We ran MS1 on an Ag_Sr center in SrBa2TeO6 in R-3 (on 1 of 4 sublattice sites) and found that its total spin moment ms of the cell is 1 μ_B and its maximum local spin moment is 0.383 μ_B.
We ran DFT (r2SCAN) on a neutral Ta-on-Al antisite in AlTiTaO6 in P42nm (36-atom cell) and found that its total spin moment ms of the cell is 1.999 μ_B and its maximum local spin moment is 0.669 μ_B.
When a Vac_F⁰ center (next to 1 Bi, 8 F, 2 Hg and 1 Na) in BiHgNaF6 in P3 (calculated in a cell of 27 atoms) is calculated with DFT (r2SCAN), the total spin moment ms of the cell is 1 μ_B and the maximum local spin moment is 0.329 μ_B.
When Ir substituting for Bi (site 2 of 2) in rhombohedral BaBiO3 in R-3 (1 in 8) is calculated with rev-vdW-DF2, the total spin moment ms of the cell is 2 μ_B and the maximum local spin moment is 1.145 μ_B.
When a Ta_Zr center in PdZrBa2O6 in Fm-3m (on 1 of 4 sublattice sites) is calculated with DFT (r2SCAN) (remark: doubtful), the total spin moment ms of the cell is 0.407 μ_B and the maximum local spin moment is 0.099 μ_B.
We ran DFT-PBEsol on a neutral Ti vacancy in TiPbO4 in I41md (24-atom cell) (remark: doubtful: the cell's symmetry or starting geometry may have kept it from a lower structure) and found that its total spin moment ms of the cell is 4 μ_B.
When Ga substituting for Pb in Pb2Ti3O8 in P-1 (1 in 4) is calculated with DFT (r2SCAN), the total spin moment ms of the cell is 1 μ_B and the maximum local spin moment is 0.354 μ_B.
We ran DFT (r2SCAN) on a Hg_Tl center in SnTlBr3 in R3c (on 1 of 6 sublattice sites) (remark: doubtful: the moment doesn't fit the electron count, so bands are partly filled on this k-mesh) and found that its total spin moment ms of the cell is 0.556 μ_B and its maximum local spin moment is 0.064 μ_B.
When a Ti_Ta center in TaLu2LaO7 in Cmcm (on 1 of 4 sublattice sites) is calculated with r2SCAN+D3(BJ) (remark: doubtful: the moment doesn't fit the electron count, so bands are partly filled on this k-mesh), the total spin moment ms of the cell is 0.693 μ_B and the maximum local spin moment is 0.071 μ_B.
When Rh substituting for W in tetragonal WO3 in P4/ncc (1 in 8) is calculated with AM05 (remark: doubtful: the moment doesn't fit the electron count, so bands are partly filled on this k-mesh), the total spin moment ms of the cell is 2.777 μ_B and the maximum local spin moment is 1.025 μ_B.
We ran DFT (LDA) on a Ti_In center in InHgAsSe in R3m (on 1 of 7 sublattice sites) and found that its total spin moment ms of the cell is 0.901 μ_B and its maximum local spin moment is 0.595 μ_B.
When an As_Te center in HgCd2MgTe4 in I-4 (on 1 of 16 sublattice sites) is calculated with r2SCAN+D3(BJ)-ATM (remark: doubtful), the total spin moment ms of the cell is 0.250 μ_B and the maximum local spin moment is 0.059 μ_B.
We ran DFT-PBEsol on a Cd_Ta center in orthorhombic lanthanum orthotantalate (on 1 of 4 sublattice sites) and found that its total spin moment ms of the cell is 3 μ_B and its maximum local spin moment is 0.604 μ_B.
We ran HSE12s on a Vac_Sr⁰ center in CuCoSr2P2 in P-6m2 (calculated in a cell of 24 atoms) (remark: doubtful) and found that its total spin moment ms of the cell is 7.001 μ_B.
When a C_N⁰ center in NiCsC2N2Br in I4/mmm (calculated in a cell of 28 atoms) is calculated with DFT-PBEsol (remark: doubtful: the moment doesn't fit the electron count, so bands are partly filled on this k-mesh), the total spin moment ms of the cell is 2 μ_B and the maximum local spin moment is 1.378 μ_B.
We ran DFT-PBEsol on a neutral Cu interstitial in LiBH4 in Ama2 (48-atom cell) (remark: doubtful) and found that its total spin moment ms of the cell is 0.185 μ_B and its maximum local spin moment is 0.005 μ_B.
We ran DFT-PBEsol on an As_Te center in Na3TeF in R-3m (on 1 of 7 sublattice sites) and found that its total spin moment ms of the cell is 1 μ_B and its maximum local spin moment is 0.218 μ_B.
When a Fe_V center in V2HfO6 in C2/m (on 1 of 6 sublattice sites) is calculated with EV93, the total spin moment ms of the cell is 5.011 μ_B and the maximum local spin moment is 1.257 μ_B.
When a Li_Na center in juangodoyite CuNa2C2O6 (on 1 of 8 sublattice sites) is calculated with DFT (r2SCAN), the total spin moment ms of the cell is 4 μ_B and the maximum local spin moment is 0.669 μ_B.
When an I_Se center (4-fold site) in CdCeCsSe3 in Cmcm (on 1 of 18 sublattice sites) is calculated with B3LYP, the total spin moment ms of the cell is 7 μ_B and the maximum local spin moment is 1.001 μ_B.
We ran rVV10 on a Sc_Zr center in zirconium(IV) molybdate in C2/m (on 1 of 4 sublattice sites) and found that its total spin moment ms of the cell is 1 μ_B and its maximum local spin moment is 0.064 μ_B.
We ran DFT-PBEsol on a Cu_Ni center in nickel tantalate in P4_2/mnm (on 1 of 4 sublattice sites) and found that its total spin moment ms of the cell is 7 μ_B and its maximum local spin moment is 1.565 μ_B.
We ran r2SCAN+D3(BJ)-ATM on a Li_i⁰ center in Cu3FrS2 in P-3m1 (calculated in a cell of 36 atoms) (remark: doubtful) and found that its total spin moment ms of the cell is 0.399 μ_B and its maximum local spin moment is 0.006 μ_B.
When a Ga_Pb center in PbB2ZrO6 in R-3 (on 1 of 7 sublattice sites) is calculated with DFT (r2SCAN), the total spin moment ms of the cell is 1 μ_B and the maximum local spin moment is 0.407 μ_B.